Computed values

| formula | space group | case | functional | remark | result |
|---|---|---|---|---|---|
| SiMe4 adsorbed on bare AlN(10-10) | - | coverage 1.08 per nm², reacted: split into SiC3H9 (on Al and N) and CH3 (on Al), 1 Si-C bond opened | r2SCAN+rVV10 | not checked against measurements; other products may be lower | reactive adsorption energy E_ads vs. gas-phase adsorbate (more negative = stronger binding) -2.25 eV |
| reaction TaI5(g) + e⁻ → TaI4⁺(g) + I⁻(g) + e⁻ | - | - | r2SCAN-D4//ωB97X-D3(BJ) | not checked against measurements | thermochemical onset at 0 K 5.52 eV |
| amorphous Si2N2O with one added Co atom | - | defect charge +1, ensemble average over cells | PBEsol on r2SCAN geometries | not checked against measurements; a learned potential made the glass; the guest binds to a flaw of the glass in some cells | diffusion barrier for 10 Å of travel starting at the global-minimum site 1.66 eV |
| amorphous multicomponent oxide with In, Ga and Zn cations in a mole ratio of 5:1:6 | - | In atom (neighbours O at 2.14, 2.14, 2.16, 2.25 and 2.31 Å; nearest metal In at 3.29 Å; 4.64 Å from the defect) at an O vacancy (charge +1; the missing O was bonded to 1 In, 1 Ga and 2 Zn; nearest metals Ga at 1.6 Å, In at 2.1 Å, Zn at 2.2 Å, Zn at 2.9 Å and Zn at 2.9 Å) | LAK on r2SCAN geometries | not checked against measurements; a learned potential made the glass; it may ionize in a larger cell; the isotropic part lacks core polarization; this form is never the stable one in HSE06 | ¹¹⁵In isotropic hyperfine coupling constant 28.9 MHz; ¹¹⁵In hyperfine coupling tensor principal component (smallest in magnitude) 27.9 MHz; principal hyperfine parameter Aii of ¹¹⁵In (second largest in magnitude) 28.2 MHz; ¹¹⁵In hyperfine coupling tensor principal component (largest in magnitude) 30.7 MHz |
| amorphous multicomponent oxide with In, Ga and Zn cations in a mole ratio of 2:1:1 | - | Ga atom (neighbours O at 1.81, 1.86 and 1.97 Å; H at 1.56 Å; nearest metal Zn at 2.87 Å; 1.56 Å from the defect) at an O vacancy holding two H (charge 0; as two H on metals; the missing O was bonded to 2 Ga and 1 Zn; nearest metals Ga at 1.9 Å, Zn at 1.9 Å, Ga at 2.2 Å, Ga at 2.8 Å and In at 3.6 Å) | r2SCAN meta-GGA | not checked against measurements; a learned potential made the glass; includes a lasting rearrangement of the glass; with the core hole its sign may differ | Ga 1s XPS binding energy shift (initial-state approximation) referenced to the mean of all Ga sites in the defect-free film 0.46 eV; change in the atom's initial-state Ga 1s binding energy on introducing the defect 0.17 eV |
| acid hydrolysis of the Ge–Si bond in the SiGe cluster model GeH2(SiH3)-SiH3 by aqueous H3O⁺ | - | 3 additional explicit water molecules, 1 M etchant, direct pathway without adduct formation | PBE0-D3(BJ)/SMD//B3LYP-D4 | this method missed its lab check; the change with temperature is unreliable; ωB97M-V's barriers for Ge and SiGe are far above those from measured etch rates | log10 of the Eyring rate constant per bond (s⁻¹) at 80 °C and 1 M etchant -18.0; log10 of the Eyring rate constant per bond (s⁻¹) at 160 °C and 1 M etchant -13.9 |
| clean (100)-oriented TiN surface | - | full inhibitor layer of 3-hexyne (bound by hexyne → C6H9* + ½ H2), 1.78 nm² slab cell, inhibitor loading 2.8 molecules/nm² | optB88-vdW//r2SCAN+rVV10 | r2SCAN+rVV10 missed its lab check on layers' densities and losses; its electronic state is in doubt | average ΔE of reaction per molecule -0.89 eV; ΔE for re-adding the most weakly bound molecule to the layer -0.59 eV |
| monoclinic YAl3N4 | Cm | Sn_Y center, chemically ordered alloy, elemental reservoirs (Δμi = 0 for all species) | r2SCAN with HSE06 band edges | not checked against measurements | E_form (EF at midgap) 2.10 eV; most stable charge state with the Fermi level at midgap 1 e |
| pristine (110) facet of Mo | - | ordered monolayer of the alkyne C20H38 (R-C≡CH → RCC* + ½ H2, R = octadecyl) | BEEF-vdW on rev-vdW-DF2 geometries | this kind of calculation missed its lab check | grafting density giving the lowest per-molecule energy (of 3.58, 4.09 and 4.77) 3.58 molecules/nm² |
| Rh | Fm-3m | Al migration by the vacancy mechanism, path: the lowest for long-range travel, on Rh's site, paired with a vacancy of Rh | r2SCAN meta-GGA | a rival form or path lies close; the same calculation in PBEsol missed its lab check | lowest eigenvalue of the saddle-point elastic dipole tensor relative to the orientation-averaged ground state (positive for lattice expansion) 0.2 eV; intermediate principal component of the activation elastic dipole, saddle point minus orientation-averaged ground state (positive if it expands the crystal) 0.4 eV; largest eigenvalue of ΔPij = Pij(saddle) − ⟨Pij(ground state)⟩ averaged over orientations (positive for lattice expansion) 10.6 eV |
| the gas-phase oxidative addition Ir(acac)(CO)2 + SiH2Cl2 → IrH(SiHCl2)(acac)(CO)2 | - | acac: acetylacetonate | ωB97X-D3(BJ) | - | Hirshfeld charge of Ir in the first reactant 0.09 e; d(Si–H) of the reacting bond in the second reactant 1.47 Å; Mayer bond order in reactant 2 of the Si–H bond involved in the reaction 0.94; net atomic charge of Si in the second reactant from Hirshfeld analysis 0.35 e |
| tetragonal MgF2 | - | La_Mg center, dopant-favourable growth limit, (Δμ_La, Δμ_Mg) = (-0.74, 0) eV with respect to the elements | r2SCAN with HSE06 band edges | not converged with the cell's size; not checked against measurements | formation energy at the VBM for charge state +1 -4.90 eV; E_form (EF at midgap) -0.17 eV |
| P-doped amorphous SiO2 (PSG) with eight Si atoms for every P atom (simulation cell Si32P4O74) | - | reaction P-O + HCl → P-Cl + H-O of one molecule with one P-O bond, at one 1.58 Å bond selected for low product energy, attacked P coordinated by 4 O, leaving O by 1 P and 1 Si, P–O–Si angle 143° | r2SCAN+rVV10 | this method missed its lab check on reaction energies; the glass is a bond-switching model | reaction free energy ΔG (T = 25 °C, p = 1 bar for each gas) 0.34 eV; reaction free energy ΔG (T = 400 °C, p = 1 bar for each gas) 0.91 eV; reaction free energy ΔG (T = 900 °C, p = 1 bar for each gas) 1.64 eV |
| the aqueous cleavage of the Si-N bond of Si(OH)3-NHSiH3 (a cluster model of silicon nitride) by NH2OH (by its O) | - | 3 further explicit waters, etchant at 1 mol/L, associative path | ωB97M-V/SMD//B3LYP-D4 | this method missed its lab check; ωB97M-V's Si-N barriers are far below those from measured etch rates | gas-phase electronic contribution to the activation free energy at 25 °C 25.7 kJ mol⁻¹; continuum solvation contribution to ΔG‡ at 25 °C -17.0 kJ mol⁻¹; ZPE part of the Gibbs barrier (25 °C) 15.4 kJ mol⁻¹; thermal enthalpy correction to ΔG‡ (excluding ZPE) at 25 °C -3.8 kJ mol⁻¹; entropic barrier −TΔS‡ at 25 °C 60.7 kJ mol⁻¹ |
| CH2CCHCCH(ads) on IrAl(110) with Al/Ir termination | - | - | detailed balance with unit sticking on rev-vdW-DF2 | this method missed its lab check on binding energies | desorption rate constant at 200 °C, log10(k/s⁻¹) -17.6; desorption rate constant at 300 °C, log10(k/s⁻¹) -11.0; desorption rate constant at 400 °C, log10(k/s⁻¹) -6.4 |
| otherwise bare Si(001)-(2×1) | - | reaction SiH2* → Si* + H2(g) (elimination from an adsorbed fragment; the group's H leaves with one of its own H atoms) bridging the two atoms of one dimer (Si and Si), A = 2.36 nm² per surface cell | transition-state theory on rev-vdW-DF2//r2SCAN+rVV10 | not checked against measurements; a higher saddle may lie on the way | log10[k(400 °C)/s⁻¹] 3.3; log10[k(600 °C)/s⁻¹] 5.9; log10[k(800 °C)/s⁻¹] 7.6; log10[k(1000 °C)/s⁻¹] 8.7 |